First-principles data

Formula	Space group	Method	Result
YNi₂B₂C	I4/mmm	r²SCAN	volumetric mass density 6.18 g/cc; energy above the convex hull of competing phases -28 meV/atom; cohesive energy Ec 6.13 eV/atom; N(EF) 0.55 per eV per atom
Ba₂OCl₂	Ibam	r2SCAN+rVV10	calculated band gap 3.56 eV
Tl2GeBr6	Fm-3m	HSE06+D3	cell volume per atom 29.7 Å^3/atom
CrVSiN₄	Imma	r²SCAN	bulk modulus B 288 GPa